* V_O near the a-SiO2/a-InGaZnO4 interface, site in the amorphous InGaZnO4 film, 1.2 Å off interface 2, CN = 3 (In): hybrid DFT (HSE06) (remark: one site in one model; one charge is only metastable; the glass itself may hold the carrier; not converged with the cell's size; an unsure charge correction; this method missed its lab check; includes rebonding) mass-weighted displacement ΔQ between charge states 0 and -2 31.9 amu^½ Å
* substitutional Br atom in the topmost atomic layer of the stepped Rh(211) surface, off-site relaxation of Br: RPBE on rescaled rev-vdW-DF2 geometries (remark: the same calculation in rev-vdW-DF2 missed its lab check on pure metals) formation energy of substitutional Br on the Rh site relative to HBr(g) − 1/2 H2(g) and Rh(s) -1.09 eV, energy of segregation from the corresponding site 4.5 Å deep to this site (negative if favorable) -4.83 eV
* gas-phase reaction SnCl2(PMe3) → SnCl2 + PMe3: a collision-limit estimate on CCSD(T)//PBE0-D3(BJ) (remark: not checked against measurements) common logarithm of an upper bound on the high-pressure-limit rate constant in s⁻¹ at 200 °C 6.8, common logarithm of an upper bound on the high-pressure-limit rate constant in s⁻¹ at 300 °C 8.8, common logarithm of an upper bound on the high-pressure-limit rate constant in s⁻¹ at 400 °C 10.2
* N dangling bond with three Ga back bonds close to the interface of Al2SiO5 on (0001) GaN, 1.1 Å into the GaN from interface 2, the N face, (000-1), of GaN against Al2SiO5, total charge 0, reaction: among the atoms of N• + H2, a step that breaks N-H and forms N-H: hybrid DFT (HSE06) (remark: one path at one site in one model; the dangling bond's spin starts on another atom; not checked against measurements) ΔE_IS vs. DB⁰ + H2(g) 0.20 eV, E_FS relative to neutral DB + H2(g) 0.20 eV, reaction energy referenced to isolated reactants, with the products fully separated -0.33 eV
* otherwise H-covered Si(001)-2×1 with rebonded SB steps, reaction GeH3* + H* → GeH2* + H2(g) (elimination from an adsorbed fragment; the group's H leaves with the other site's H, and its Ge atom bonds to that site) at two neighbouring rebonded atoms at a step's foot (Si-GeH3 and Si-H), 4.73 nm² cell: r²SCAN+rVV10 (remark: not checked against measurements) reaction energy to the separated products 1.10 eV, pre-desorption reaction energy (to adsorbed products) 1.04 eV, energy needed to release the adsorbed product into the gas phase 0.05 eV
* amorphous In-Ga-Zn oxide (In:Ga:Zn = 1:3:2), O atom (bonded to 1 In, 1 Ga and 2 Zn; to 1 In, 1 Ga and 1 Zn without the defect; 2.80 Å from the defect) at interstitial H (charge -1; as H on metal; nearest metals Zn at 1.6 Å, Ga at 1.8 Å, Zn at 2.8 Å, Zn at 2.9 Å and Ga at 2.9 Å): LAK on r²SCAN geometries (remark: such values missed their lab check; a learned potential made the glass; usually not the lowest form at this charge) ¹⁷O C_Q -2.31 MHz
* the gas-phase reaction In(NMe2)3 → InH(NMe2)2 + MeN=CH2: PBE0-D3(BJ) (remark: not checked against measurements) ΔH_rxn at 298 K 87.7 kJ mol⁻¹, reaction entropy ΔS_r (298 K, 1 bar) 173 J/(mol K)
* InGaZnO4 (amorphous, quench rate = 270 K/ps), Zn atom (bonded to 4 O; 3.27 Å from the defect) at an O vacancy (charge +2; the missing O was bonded to 1 Ga and 2 Zn; nearest metals Ga at 2.0 Å, Ga at 3.0 Å, Zn at 3.0 Å, Zn at 3.0 Å and Ga at 3.1 Å): DFT (r2SCAN) (remark: such values missed their lab check; a learned potential made the glass; includes a lasting rearrangement of the glass) ⁶⁷Zn quadrupolar coupling constant C_Q 24.3 MHz, quadrupolar asymmetry parameter η_Q 0.87
* gaseous RuCl(CO)⁻, triplet, anion of: carbonylchlororuthenium: ωB97X-D3(BJ) Ru Hirshfeld charge -0.01 e, Cl Hirshfeld charge -0.54 e, total Hirshfeld charge of the carbon monoxide ligand -0.46 e, Ru Hirshfeld spin population 1.99, Cl Hirshfeld spin population 0.03, Hirshfeld fragment spin population ρ_spin of the carbonyl ligand -0.01
* reaction Mo(CH2CHCH2)Cp(CO)2* → Mo(cyclo[CCHCHCHCH])(CH2CHCH2)(CO)2* + H* on Mo(110) precovered with 4.6 H per nm², 1.75 nm² surface supercell: optB88-vdW//rev-vdW-DF2 (remark: the same calculation in rev-vdW-DF2 missed its lab check on clean surfaces' barriers; the barrier may be far too high, as the path may not begin at the reactant's lowest pose) saddle-point energy with respect to the gaseous reactant -3.61 eV, transition-state destabilization relative to the clean surface, both energies referenced to the gas (positive = less stable) 0.20 eV
* pair of neutral Cs and Au atoms in vacuum, lowest-energy spin-unrestricted solution found: scalar-relativistic Hartree-Fock (remark: unlike r2SCAN's) net number of unpaired spins at a separation of 0.9 Å 2
* a-InGaZnO (In:Ga:Zn = 3:1:2), O atom (neighbours Zn at 1.83 Å (which has 3 O), Ga at 1.93 Å (5 O), In at 2.07 Å (5 O); 2.55 Å from the defect) at interstitial H (charge -1; as H on metal; nearest metals Zn at 1.7 Å, Ga at 1.8 Å, In at 2.6 Å, Ga at 3.2 Å and Zn at 3.2 Å): HSE06 ΔSCF on r²SCAN geometries (remark: not checked against measurements; a learned potential made the glass; usually not the lowest form at this charge; without the cell's charged background, about 0.2 eV higher per unit of positive charge) O 1s core-level binding energy shift relative to the O average in the defect-free film -0.70 eV
* monoclinic hafnia, Cu substitutional on Hf, μ_tot(q = +1) = 2 μB, μ_tot(q = 0) = 1 μB: hybrid DFT (HSE06) (remark: the same atoms are lower as another defect; the spin is unsure; such values missed their lab check) 1D effective phonon energy ħΩ, charge +1, +1/0 CCD 24 meV, Franck–Condon shift d_FC in charge state 0, from the geometry of charge state +1 1.04 eV, Huang–Rhys factor in charge state 0, starting from the geometry of charge state +1 31, 1D effective phonon energy ħΩ, charge 0, +1/0 CCD 28 meV, PL FWHM (0 K, electron capture, initial charge +1) 0.47 eV
* gaseous SiF2I2, name: difluorodiiodosilane: ωB97X-D3(BJ) Si Hirshfeld charge 0.39 e, Hirshfeld charge on each F atom -0.18 e, Hirshfeld charge on each I atom -0.02 e
* vacancy-compensated Er-doped Pca2₁ Hf0.5Zr0.5O2, Er on 6.25% of cation sites and vacancies on 1.56% of O sites, (111) thin film under +2% biaxial strain, one quasirandom Hf15Zr15Er2O63 supercell: DFT (r2SCAN) (remark: not checked against measurements) unit-cell edge length a 5.318 angstrom, lattice parameter b 5.110 angstrom, unit-cell parameter c 5.138 angstrom
* monoclinic zirconium dioxide, Cu substitutional on Zr, charge +2, spin 3/2, about C1 symmetry, nucleus: O with 1 Cu at 1.84 Å and 2 Zr at 2.36 to 2.42 Å, with the most spin: PBEsol on HSE06 geometries (remark: a lower, rearranged state exists; the ground state is unsure) ¹⁷O isotropic hyperfine coupling constant -9.09 MHz, axial component of the ¹⁷O hyperfine tensor, (A∥ − A_iso)/2 -24.5 MHz, quadrupolar coupling constant χ of oxygen-17 -4.58 MHz, net unpaired spin inside the atomic Voronoi polyhedron 0.595 electrons